Computed values

AgInAs2O7 [C2/c, monoclinic] by r2SCAN + spin-orbit coupling → spin splitting of the valence band 0.00 meV, coefficient α of the SOC-induced valence-band spin splitting 0.00 eV Å, spin-splitting energy ΔE (CB) 0.00 meV, spin-splitting coefficient α for conduction electrons 0.00 eV Å
sodium copper mercury bromide (Na2CuHgBr6) [P1, triclinic] by r2SCAN+U+rVV10 → magnetic moment 0.0 μ_B/atom
RbAgH2Br4 [I222, orthorhombic] by r2SCAN+rVV10 → average volume per atom 27 Å³/atom
Ca4SbBr5 [C2/m] by r2SCAN+rVV10 → mean Bader basin volume V_Bader of Ca 14.5 Å^3, mean Bader basin volume V_Bader of Sb 48.2 Å^3, mean Bader basin volume V_Bader of Br 42.7 Å^3